{"compound": "H3O⁺-assisted Si–O bond scission by aqueous H3PO4 in the Si(OH)3–OB(OH)2 cluster model of borosilicate glass", "system": "3 more waters included explicitly, 1 mol dm⁻³ etchant with its components already associated, proceeds associatively", "method": "PBE0-D3(BJ)/SMD//B3LYP-D4", "remark": "this method missed its lab check; the change with temperature is unreliable", "log₁₀(k_TST/s⁻¹) per bond (80 °C, [preassociated etchant] = 1 M)": 1.9, "log₁₀(k_TST/s⁻¹) per bond (160 °C, [preassociated etchant] = 1 M)": 1.6}